Calculated properties

ilmenite-type zinc metasilicate (space group R-3) by HSE06 => formation energy -2.3 eV/atom [measured: ZnSiO3 (phase not stated): formation enthalpy -1262 kJ/mol]